rev-vdW-DF2 predicts that MgPdGa (P21/c) (remark: doubtful: it includes the strain energy of another functional's geometry) has a formation energy of -0.5 eV per atom.

MACE-MPA-0 (machine-learned potential) gives Ti3Cu5 (Cmmm) a formation energy of 0.0 eV per atom.

MACE-MPA-0 (machine-learned potential) gives CsAuS2 (Cmcm) a formation energy of -0.6 eV per atom.

BEEF-vdW predicts that tetragonal Mo3Pt5 (P4/mmm, #123) has a formation energy of -0.3 eV per atom.